Simulation summary

Q: What does ωB97M-V//r²SCAN+rVV10 give for atomic Cl adsorbed on hydroxylated monoclinic ZrO2(-111), with 2.3 terminal OH, 2.3 bridging OH and 2.3 H2O per nm² (coverage 0.75 per nm²) (remark: not checked against measurements)?
A: The adsorbate binding energy Eb (more negative = stronger binding) is -1.00 eV and the adsorption energy with respect to 1/2 Cl2(g) is 0.25 eV.

Task: estimate the rev-vdW-DF2//r²SCAN+rVV10 result for adsorbed HfCl4 on alpha-quartz SiO2(0001), 9.7 geminal SiOH/nm² (coverage 0.70 per nm², intact) (remark: the same calculation in r2SCAN+rVV10 missed its lab check).
Answer: adsorbate binding energy Eb (more negative = stronger binding) -0.83 eV

Task: estimate the RPBE//rev-vdW-DF2 result for C2H4 adsorbed on Mo(111) (remark: the same calculation in rev-vdW-DF2 missed its lab check).
Answer: adsorption energy ΔE_ads (exothermic negative) -0.80 eV and formation energy (reference species: CH4(g), H2(g)) 1.63 eV

Task: estimate the RPBE result for H2S on clean Rh(111) (coverage 1.01 per nm², intact) (remark: the same calculation in r2SCAN+rVV10 missed its lab check; at best metastable, as a reacted form is lower in r2SCAN+rVV10).
Answer: adsorbate binding energy Eb (more negative = stronger binding) -0.38 eV

Task: estimate the r²SCAN+rVV10 result for MoF6 adsorbed on bare α-Al2O3(0001) (coverage 0.73 per nm², intact) (remark: not checked against measurements; partly dissociated, with a bond stretched by over 18%; at best metastable, as a reacted form is lower in r2SCAN+rVV10; a bond of the surface opens).
Answer: adsorbate binding energy Eb (more negative = stronger binding) -2.32 eV

Task: estimate the RPBE-D3//r²SCAN+rVV10 result for CH3F/hydroxylated m-HfO2(-111), OH density 2.3 nm⁻² terminal and 2.3 nm⁻² bridging (coverage 0.76 per nm², intact) (remark: not checked against measurements).
Answer: adsorbate binding energy Eb (more negative = stronger binding) -0.53 eV

Q: What does rev-vdW-DF2//r²SCAN+rVV10 give for ZrCl4 adsorbed on Si(100)-(2×1), with one F on each dimer atom (coverage 0.85 per nm², intact) (remark: not checked against measurements; at best metastable, as a reacted form is lower in r2SCAN+rVV10)?
A: The adsorbate binding energy Eb (more negative = stronger binding) is -0.48 eV.

Q: What does rev-vdW-DF2 give for CH3 on Si-terminated C54-TiSi2(111) (remark: this method missed its lab check)?
A: The adsorption energy ΔE_ads (exothermic negative) is -2.18 eV and the formation energy (reference species: CH4(g), H2(g)) is 0.28 eV.

Task: estimate the r²SCAN+rVV10 result for chlorine adatom on germanium (111) whose top-layer atoms each carry one hydrogen atom (coverage 0.80 per nm²) (remark: not checked against measurements; at best metastable, as a reacted form is lower in r2SCAN+rVV10; a bond of the surface opens).
Answer: adsorbate binding energy Eb (more negative = stronger binding) -1.43 eV and adsorption energy with respect to 1/2 Cl2(g) -0.12 eV

Q: What does r²SCAN+rVV10//rev-vdW-DF2 give for the H2 adsorbate on the Ru(0001) slab with a pre-existing adlayer of 2.5 Cp rings/nm² (1.59 nm² cell) (remark: the same calculation in rev-vdW-DF2 missed its lab check on clean surfaces; an adsorbed state may be short-lived)?
A: The adsorption energy ΔE_ads (exothermic negative) is -0.59 eV.

Q: What does rev-vdW-DF2 give for SiCl2 on clean Ir(111) (coverage 0.98 per nm², intact) (remark: the same calculation in r2SCAN+rVV10 missed its lab check; at best metastable, as a reacted form is lower in r2SCAN+rVV10)?
A: The adsorbate binding energy Eb (more negative = stronger binding) is -3.40 eV.

Task: estimate the RPBE-D3//r²SCAN+rVV10 result for 1,3-dimethylimidazol-2-ylidene adsorbed on amorphous Si3N4 with 4.3 NH2 and 4.3 NH per nm² (coverage 0.86 per nm², intact) (remark: not checked against measurements; one small patch, and a learned potential made the glass; the surface is metastable, as it has a lower form).
Answer: adsorbate binding energy Eb (more negative = stronger binding) -0.89 eV

Q: What does vdW-DF2 give for AlMe2Cl adsorbed on TiN(111), with a full layer of O in the places of the next N, and H on one O in three (coverage 1.08 per nm², intact) (remark: not checked against measurements; an idealized termination; counts from the monomer, though the vapour can be largely dimers)?
A: The adsorbate binding energy Eb (more negative = stronger binding) is -1.49 eV.

Q: What does ωB97M-V//r²SCAN+rVV10 give for HF* on rutile GeO2(110) fluorinated with 5.6 on-top and 5.6 bridging F per nm² (coverage 0.93 per nm², intact) (remark: not checked against measurements; depends on the slab's thickness)?
A: The adsorbate binding energy Eb (more negative = stronger binding) is -0.31 eV.

Q: What does vdW-DF2 give for trimethyl(pyrrolidino)silane adsorbed on bare W(110) (coverage 0.88 per nm², intact) (remark: the same calculation in r2SCAN+rVV10 missed its lab check)?
A: The adsorbate binding energy Eb (more negative = stronger binding) is -0.70 eV.

Q: What does r²SCAN+rVV10 give for HfCl4 on hydroxylated wurtzite-phase ZnO(0001) carrying 5.6 μ-OH groups per nm² (coverage 0.92 per nm², intact) (remark: not checked against measurements; the slab has an unscreened polarization field; a bond of the surface opens)?
A: The adsorbate binding energy Eb (more negative = stronger binding) is -3.83 eV.

Task: estimate the r²SCAN+rVV10 result for HfF4 adsorbate on dimerized Si0.5Ge0.5(100), 2×1 reconstruction, every dimer atom carrying exactly one H (coverage 0.82 per nm², intact) (remark: not checked against measurements; one random arrangement of the alloy).
Answer: adsorbate binding energy Eb (more negative = stronger binding) -0.62 eV

Task: estimate the RPBE//rev-vdW-DF2 result for PH3 adsorbed on Si-terminated MnP-type RhSi(011) (axes b < a < c) (remark: the same calculation in rev-vdW-DF2 missed its lab check).
Answer: adsorption energy ΔE_ads (exothermic negative) -0.55 eV

Task: estimate the r²SCAN+rVV10//rev-vdW-DF2 result for NO on the (111) surface of copper (remark: the same calculation in rev-vdW-DF2 missed its lab check).
Answer: adsorption energy ΔE_ads (exothermic negative) -1.30 eV and formation energy referenced to gas-phase NH3, H2O and H2 3.15 eV

Q: What does rev-vdW-DF2 give for Al(N(CH3)2)2(acac) adsorbed on Al-terminated RuAl(100) (acac: acetylacetonate) (remark: this method missed its lab check)?
A: The adsorption energy ΔE_ads (exothermic negative) is -3.39 eV and the energy of formation from Al(s), CH4(g), H2O(g), NH3(g) and H2(g) is 3.41 eV.

Q: What does RPBE-D3//r²SCAN+rVV10 give for InMe3 adsorbed on a free sheet of graphene (coverage 0.77 per nm², intact) (remark: not checked against measurements)?
A: The adsorbate binding energy Eb (more negative = stronger binding) is -0.52 eV.

Task: estimate the optB88-vdW//rev-vdW-DF2 result for Ru(chd)(CO)3 adsorbed on Ru/Si-terminated CsCl-type RuSi(110) precovered with 12.9 Si per nm² (1.7 nm² cell, chd: 1,3-cyclohexadiene) (remark: the same calculation in rev-vdW-DF2 missed its lab check on clean surfaces).
Answer: adsorption energy ΔE_ads (exothermic negative) -0.88 eV and adsorption energy relative to that on the clean surface (positive = destabilized) -0.16 eV

Task: estimate the rev-vdW-DF2//r²SCAN+rVV10 result for Ru(EtCp)2 adsorbed on hydroxylated bixbyite Y2O3(111), with 3.1 bridging OH per nm² (coverage 0.52 per nm², intact) (remark: not checked against measurements).
Answer: adsorbate binding energy Eb (more negative = stronger binding) -0.95 eV

Q: What does RPBE//rev-vdW-DF2 give for the H2/NiAl(110) adsorption system (Al/Ni-terminated, 8.5 CH3/nm² preadsorbed) (0.94 nm² cell) (remark: the same calculation in rev-vdW-DF2 missed its lab check on clean surfaces)?
A: The adsorption energy ΔE_ads (exothermic negative) is 0.01 eV and the adsorption energy relative to that on the clean surface (positive = destabilized) is 0.00 eV.